{"formula": "Ag2Cu", "sg": "P-3m1", "case": "neutral Ag-on-Cu antisite (12-fold site), 36-atom cell", "xc": "GGA-PBEsol", "near-Fermi-level density of states (DOS, window half-width ≈ 0.4 eV) [states/eV per atom]": 0.277}
{"formula": "Ba2CaFe2O9Ru", "sg": "P-3m1, trigonal", "xc": "OFR2", "remark": "doubtful: it includes the strain energy of another functional's geometry", "formation energy [eV atom⁻¹]": -2.02}
{"formula": "CdMgTe5Zn3", "sg": "Imm2, orthorhombic", "case": "Br_Te (site 4 of 5), 20% Br", "xc": "r2SCAN meta-GGA", "unit-cell edge length a [Å]": 4.462, "lattice parameter b [Å]": 4.642, "lattice constant c [Å]": 30.16, "average bond length at the dopant site (4 nearest neighbors) [Å]": 2.687, "change in average atomic volume [%]": 1.240}
{"formula": "FeIn5Y", "sg": "Pmmm, orthorhombic", "case": "Zr_Y, 1 in 4", "xc": "PBEsol+DMFT", "largest paramagnetic-state d-shell local moment at long times [μ_B]": 0.991, "largest instantaneous d-shell magnetic moment [μ_B]": 1.967}
{"formula": "RbK2P", "sg": "Fm-3m", "case": "(110) surface, 14.0 Å film", "xc": "MS1", "theoretical lowest direct band-gap energy E_dir [eV]": 0.659}
{"formula": "Mo2N3", "sg": "Cm, monoclinic", "xc": "GGA-PBEsol", "cell volume per atom [Å3/atom]": 10.6}
{"formula": "Ge3LaY", "sg": "Cmcm, orthorhombic", "xc": "r2SCAN meta-GGA", "unit-cell edge length a [Å]": 4.377, "lattice parameter b [Å]": 26.91, "lattice constant c [Å]": 4.012, "volumetric mass density [g/cm³]": 6.264, "average nearest-neighbor distance [Å]": 2.769, "shortest interatomic distance [Å]": 2.494}
{"formula": "Al2In5P4Sb3", "sg": "Cm, monoclinic", "case": "Al_i^{0}, 42-atom cell, from the pure elements", "xc": "PET-MAD-S 1.6 (machine-learned potential)", "formation energy E_f [eV]": 2.14}